Calculated properties

compound	symmetry	case	functional	distance between V and its nearest neighbor N in the +1 charge state [Å]	V off-site displacement, q = +1 [Å]	distance between V and its nearest neighbor N in the 0 charge state [Å]	V off-site displacement, q = 0 [Å]	distance between V and its nearest neighbor N in the -1 charge state [Å]	V off-site displacement, q = -1 [Å]
beta-silicon nitride	#176	silicon-site vanadium	DD-RSH-CAM	1.77	0.05	1.83	0.07	1.89	0.09